formula  symmetry  system  theory  remark  net moment [μB/atom]
Fe4Pd5  I4/mmm  (100) surface, 8.0 Å film  r2SCAN meta-GGA  -  1.6
Co3Ni5  Cmmm  -  WC  -  1.0
MnAl  I41/amd  -  r2SCAN meta-GGA  -  1.5
CuFeSb  R3m  (11-20) surface, 4.1 Å film  r2SCAN meta-GGA  -  1.1
Cs2TlMnCl6  -  slab cut parallel to the (110) plane, around 8 Å in thickness, indices relative to the ordered structure's axes, outermost Cl exchanged for I  r2SCAN meta-GGA  -  0.4
Fe2Co5Ge  Pbam  (100) surface, 7.3 Å film  DFT (PBEsol)  -  1.5
(1 1 0) Hf4MnFe3 surface  P4/mmm  11.0 Å slab  r2SCAN meta-GGA  -  0.5
Er2Zr2O7  C2/m  -  HSE06 hybrid DFT  -  0.5
(11-20) Cr4ZnC2P surface  P-6m2  4.3 Å slab  DFT-LDA  -  0.3
Co3PtNi2Cu2Al8  I4mm  -  r2SCAN meta-GGA  -  0.1
(11-20) Ho2CF2 surface  P-3m1  7.2 Å slab  DFT (PBEsol)  -  1.6
(1 1 0) VCrIrSi surface  F-43m  8.2 Å slab  v2-sregTM  doubtful  0.2
NiFe  -  slab cut parallel to the (110) plane, roughly 10 Å in thickness, corresponding to a {110} face of the cubic parent  r2SCAN meta-GGA  -  1.9
NbCrTe5  P21/m  -  DFT-LDA  -  0.4
Pd5Ni  R32  -  vdW-DF2  -  0.4
(11-20) Cr2ZnC surface  R-3m  8.4 Å slab  r2SCAN meta-GGA  -  1.1